DFT results

compound & symmetry & system & method & remark & result \\
\hline
rhombohedral VSn2Se6 & R-3, no. 148 & - & HSE12s & not the ground state; doubtful & density of electronic states g(E) within roughly 0.2 eV on either side of the Fermi level 0.290 states/eV per atom \\
orthorhombic Au2Cu3Zn3 & Pmmm, no. 47 & Ni_Cu (next to 4 Au, 4 Cu and 4 Zn), 1 in 12 & DFT-HSE06 & - & substitution energy 0.2 eV \\